Computed values

| formula | space group | system | theory | n at 1550 nm (for ħω < direct E_g) | birefringence at 1550 nm (if below the direct band gap) |
|---|---|---|---|---|---|
| Zn4SbPI2 | I-4 | gap: G0W0, wavelength: 1550, thickness: 500 | r²SCAN+rVV10 with independent particles and G0W0's gap, at 1550 nm | 2.60 | 0.024 |
| Sn3SeS2 | P21/c | gap: HSE06, wavelength: 1550, thickness: 500 | r²SCAN with independent particles and HSE06's gap, at 1550 nm | 3.50 | 0.135 |